DFT results

When Zr substituting for Hf in BaHfAl4 in F-43m (1 in 4) is calculated with WC (remark: doubtful: it includes the strain energy of another functional's geometry), the energy of substitution is -0.56 eV. When a Si atom occupying a Sb lattice site (Si(Sb)) in Ca₄In₄SbAs₃ in R3m (1 in 4) is calculated with PBE+D3(BJ) (remark: doubtful: it includes the strain energy of another functional's geometry), the energy of substitution is 1.20 eV. We ran revPBE+D3 on a Pb atom occupying a Cu lattice site (Pb(Cu)) in 3R-copper indium oxide (1 in 7) (remark: doubtful: it includes the strain energy of another functional's geometry) and found that its energy of substitution is 0.23 eV. When a S atom occupying a N lattice site (S(N)) (site 4 of 4) in Pb₃Hf₃N₈ in Imm2 (1 in 16) is calculated with MACE-MPA-0 (machine-learned potential), the energy of substitution is -0.64 eV. We ran WC on a B atom occupying a Si lattice site (B(Si)) in HfSiC₂ in R3m (1 in 7) (remark: doubtful: it includes the strain energy of another functional's geometry) and found that its energy of substitution is 3.39 eV. We ran DFT-PBE on a S atom occupying a Se lattice site (S(Se)) in chalcopyrite silver gallium diselenide in I-42d (1 in 16) and found that its energy of substitution is -0.08 eV. We ran DFT (LDA) on a Sb atom occupying a Si lattice site (Sb(Si)) (site 1 of 2) in TiSiC₂ in P3m1 (1 in 8) (remark: doubtful: it includes the strain energy of another functional's geometry) and found that its energy of substitution is 2.86 eV. When a P atom occupying a S lattice site (P(S)) (site 1 of 3) in ordered MoS₁.₅Se₀.₅ in P3m1 (1 in 12) is calculated with PBE+D3(BJ), the energy of substitution is 1.63 eV.